DFT-r2SCAN gives a self-trapped electron in Na3VO4·3H2O (R3) a trapping energy of 1.13 eV, a level below conduction band of 2.42 eV and a distortion energy of 1.29 eV.
DFT-HSE06 predicts that the (11-20) facet of aphthitalite (tripotassium sodium disulfate) (outermost layer 2 O, subsurface K₃NaS₂O₄, from the bulk band edges) has an ionization energy of 7.71 eV.
r2SCAN with HSE06 band edges gives C on the O site in strontium orthogermanate (Sr₂GeO₄) (Pna2₁) (4a site at (0.14, 0.33, 0.61)) a unpaired electrons (charge +4) of 0.00, a unpaired electrons (charge +3) of 1, a unpaired electrons (charge +2) of 0.00, a unpaired electrons (charge +1) of 1, a unpaired electrons (charge 0) of 0.00 and a unpaired electrons (charge -1) of 1.
DFT-r2SCAN predicts that a Ba₂Pd₃AgIn₄(001) slab (P-4m2) (outermost layer a half-occupied layer of Ba, subsurface In) has a work function of 2.30 eV.
DFT-HSE06 gives the (100) facet of zinc metaborate (ZnB₂O₄) (C2/c) (outermost layer B, subsurface 2 O, from the bulk band edges) an ionization energy of 7.92 eV.
r2SCAN+rVV10 gives the (100) facet of zirconium tetrachloride (ZrCl₄) (P2/c) (outermost layer Cl, subsurface Cl and Zr, from the bulk band edges) an electron affinity of 4.33 eV.
DFT-r2SCAN predicts that the (110) surface of Y11Sn10 (I4/mmm) (ending in half a plane of Sn over 2 Sn and YSn2) has a work function of 4.29 eV.
DFT-HSE06 predicts that interstitial H in GaAlTe3 (Cc) has a transition level above valence band (+1/-1) of 0.79 eV and a transition level below conduction band (+1/-1) of 0.61 eV.